La3Ga5HfO14 [P321] was studied in r²SCAN, where its bulk modulus equals 136 GPa.
Within r²SCAN, Al8Re9Si10 [Pmm2] is found to have a bulk modulus of 227 GPa.
AlNi2O6Ta [R3] was studied in r²SCAN+U, where its bulk modulus equals 201 GPa.
LaBiNiGeO6 [R3] was studied in r²SCAN+U, where its bulk modulus equals 157 GPa.
Within r²SCAN, CaIrZn [Cmcm] is found to have a bulk modulus of 96 GPa.
Within r²SCAN+U, Mo3O8 [P21] is found to have a bulk modulus of 96 GPa.
Within GGA-PBEsol, Cu3O8Ta2 [P-1] is found to have a bulk modulus of 117 GPa.
Within r²SCAN, Hf3N5NbRb [R3m] is found to have a bulk modulus of 181 GPa.
Within r²SCAN+U, F6Ge2Ni [Pa-3] is found to have a bulk modulus of 14 GPa.
Within r²SCAN, barium aluminum tantalate (Ba2AlTaO6) [Fm-3m] is found to have a bulk modulus of 178 GPa.
Within r²SCAN+rVV10, Mn2Te4Zr [P21/m] is found to have a bulk modulus of 44 GPa.
Within r²SCAN, ZnGaPS [Pmm2] is found to have a bulk modulus of 82 GPa.
Au3Li [I4/mmm] was studied in r²SCAN, where its bulk modulus equals 117 GPa.
Within r²SCAN+rVV10, Cu2Te2Tl [I4/mmm] is found to have a bulk modulus of 40 GPa.
NiPtV [Imm2] was studied in r²SCAN, where its bulk modulus equals 254 GPa.
Within r²SCAN, AlCa4Ga7O16 [P21] is found to have a bulk modulus of 91 GPa.